With r2SCAN meta-GGA, we obtain for AlCuScSe2Te2 in C2, No. 5 a DOS near E_F (about ±0.2 eV) of 0.220 states/eV per atom.
Calculations on CdGeSe4Zn in I-4, No. 82 (-4.5% (001) biaxial strain, out-of-plane dimension fixed) with PBEsol+D3 yield an effective mass of electrons of 0.12 m0.